1. C4TiW3 [Amm2]: r²SCAN+SOC density of states within about 0.2 eV of the Fermi energy 0.538 states/eV per atom
2. CoSi2WZr [I-4m2]: AM05 density of states within about 0.2 eV of the Fermi energy 0.887 states/eV per atom, spin polarization near EF -32.63 %, maximum spin magnetic moment on a single atom 0.819 Bohr magnetons
3. SnFe3Ge2 [P6/mmm]: DFT (PBEsol) density of states within about 0.2 eV of the Fermi energy 1.068 states/eV per atom, spin polarization near EF -65.31 %, maximum spin magnetic moment on a single atom 1.209 Bohr magnetons
4. Au2Cu3 [I4/mmm], at 3 GPa: HSE06 hybrid DFT density of states within about 0.2 eV of the Fermi energy 0.225 states/eV per atom
5. Al6Ti2Y [P6/mmm]: DFT-LDA density of states within about 0.2 eV of the Fermi energy 0.506 states/eV per atom
6. Mg2Y3Sc [P4/mmm]: HSE06 hybrid DFT density of states within about 0.2 eV of the Fermi energy 0.970 states/eV per atom
7. GeTaY [P4/nmm], fixed YZrGe cell: vdW-DF-cx density of states within about 0.2 eV of the Fermi energy 0.972 states/eV per atom
8. YCo2Ge2 [I4/mmm], +1.5% biaxial strain in the (001) plane: DFT-LDA density of states within about 0.2 eV of the Fermi energy 0.795 states/eV per atom, total energy per atom referenced to zero strain 4.256 meV atom⁻¹, average of the two in-plane principal stresses (tension taken as positive) 2.941 GPa
9. Ga4PSb3 [R3m]: rMS-RPBEl density of states within about 0.2 eV of the Fermi energy 0.036 states/eV per atom
10. FeLaMnSi2 [I-4m2]: DFT (PBEsol) density of states within about 0.2 eV of the Fermi energy 0.639 states/eV per atom, spin polarization near EF -14.97 %, maximum spin magnetic moment on a single atom 2.130 Bohr magnetons
11. ordered BaGa0.5Al0.5 [R3m], +4.5% biaxial (0001) strain at constant perpendicular cell length: mBEEF density of states within about 0.2 eV of the Fermi energy 0.526 states/eV per atom, ⟨vF⟩ 2.526 10⁵ m/s, average of the two in-plane principal stresses (tension taken as positive) 2.520 GPa
12. Zr2Si3C5 [I-4m2], on the lattice of Ti2Si3C5: r2SCAN meta-GGA density of states within about 0.2 eV of the Fermi energy 0.087 states/eV per atom